DFT (PBEsol) gives TiW2Ru (Immm) an electronic DOS in a window of about ±0.2 eV centered on the Fermi energy of 0.608 states/eV per atom, a mean Fermi velocity ⟨v_F⟩ of 5.318 10⁵ m/s, a G_VRH of 126.9 GPa, an E_Hill of 329.3 GPa, a polarization-averaged intraband plasma energy of 5.912 eV and a ⟨ρλ⟩ (orientational average) of 8.816 10⁻¹⁶ Ω m².

hybrid DFT (HSE06) gives Cr6PdPtN2 (No. 225) an electronic DOS in a window of about ±0.2 eV centered on the Fermi energy of 0.526 states/eV per atom.

DFT (r2SCAN) gives RhAsTe (No. 31) an electronic DOS in a window of about ±0.2 eV centered on the Fermi energy of 0.095 states/eV per atom, a G_VRH of 71.90 GPa, an E_Hill of 180.8 GPa, a ν_H of 0.258, a longitudinal sound velocity v_l (polycrystalline) of 5.177 km/s and a shear sound speed (polycrystalline) of 2.958 km/s.

DFT (PBEsol) gives Si3GeSn2 (No. 156) an electronic DOS in a window of about ±0.2 eV centered on the Fermi energy of 0.029 states/eV per atom, a G_VRH of 40.94 GPa, an E_Hill of 101.6 GPa, an elastic modulus C11 of 124.2 GPa, an elastic modulus C12 of 38.15 GPa and an elastic modulus C13 of 31.82 GPa.